DFT results

| Crystal | Space group | Case | Functional | Remark | Formation energy [eV] |
|---|---|---|---|---|---|
| orthorhombic AgLa6Mg5 | Cmmm | Ag_La[0] center (14-fold site), 36-atom cell, from the pure elements | PBEsol | - | 0.85 |
| Ti2MoSi2 | P4/mbm | neutral Ti-on-Mo antisite, 40-atom cell, from the pure elements | PBEsol | - | -0.40 |
| trigonal Hf5K4O12 | P-3m1 | V_K[0] center (site 2 of 2), 42-atom cell, from the pure elements | MACE-MPA-0 (machine-learned potential) | - | 3.52 |
| CdZn2STe2 | C222 | neutral Te-on-Cd antisite, 24-atom cell, from the pure elements | r2SCAN-L | doubtful: it includes the strain energy of another functional's geometry | 2.24 |
| trigonal PtMnBaO6 | P312 | Pt_Mn[0] center, 54-atom cell, from the pure elements | HSE06 | doubtful: it includes the strain energy of another functional's geometry | 3.39 |
| trigonal W3NbS3Se5 | P3m1 | V_S[0] center (site 1 of 3), 36-atom cell, from the pure elements | rVV10 | - | 3.61 |
| tetragonal Al4Ga3Ba | P4/mmm | V_Ga[0] center (8-fold site), 32-atom cell, from the pure elements | PBEsol | doubtful | 0.58 |
| orthorhombic Cd2OS | Cmc2_1 | V_S[0] center, 32-atom cell, from the pure elements | PBEsol+D3(BJ) | doubtful: it includes the strain energy of another functional's geometry | 2.91 |
| monoclinic KCsO2 | C2/c | V_K[0] center, 32-atom cell, from the pure elements | HSE06 | doubtful: it includes the strain energy of another functional's geometry | 2.13 |
| trigonal Pt3Sn2SSe9 | P3m1 | V_Se[0] center (site 3 of 9), 45-atom cell, from the pure elements | MACE-MPA-0+D3(BJ) (machine-learned potential) | - | 2.09 |
| trigonal Ti4ZrHfN6 | P3m1 | V_N[0] center (site 2 of 6), 48-atom cell, from the pure elements | SOGGA | doubtful: it includes the strain energy of another functional's geometry | 3.24 |
| triclinic Ge10Si5C | P1 | V_Ge[0] center (site 5 of 10), 32-atom cell, from the pure elements | HSE06 | doubtful: it includes the strain energy of another functional's geometry | 2.93 |
| hexagonal InPdPtY | P6_3mc | Pd_i[0] center, 32-atom cell, from the pure elements | r²SCAN | - | -0.12 |
| orthorhombic WNbTa6C8 | Immm | V_Ta[0] center (site 3 of 3), 32-atom cell, from the pure elements | LDA | doubtful: it includes the strain energy of another functional's geometry | 4.85 |
| Ta3IrRh2 | P4/mmm | neutral Ta vacancy (next to 8 Rh and 4 Ta), 24-atom cell, from the pure elements | r2SCAN+SOC | doubtful: it includes the strain energy of another functional's geometry | 2.11 |
| PtPd12Bi3 | P4/mmm | neutral Pt-on-Pd antisite (site 3 of 5), 32-atom cell, from the pure elements | SevenNet-l3i5 (machine-learned potential) | - | 0.31 |